{"compound": "Nb5VSn2", "space_group": "P-4m2", "method": "r²SCAN + spin-orbit coupling", "magnetic anisotropy constant [MJ/m³]": -0.32, "magnetic anisotropy energy [meV per magnetic atom]": -0.29}
{"compound": "TaNiVS4", "space_group": "Imma, orthorhombic", "method": "r²SCAN + spin-orbit coupling", "magnetic anisotropy constant [MJ/m³]": 0.72, "magnetic anisotropy energy [meV per magnetic atom]": 0.27}
{"compound": "K2MnBr5", "space_group": "I4mm", "method": "r²SCAN + spin-orbit coupling", "magnetic anisotropy constant [MJ/m³]": -0.032, "magnetic anisotropy energy [meV per magnetic atom]": -0.052}
{"compound": "FeRh8", "space_group": "I4/mmm, tetragonal", "method": "r²SCAN + spin-orbit coupling", "magnetic anisotropy constant [MJ/m³]": 1.91, "magnetic anisotropy energy [meV per magnetic atom]": 1.5}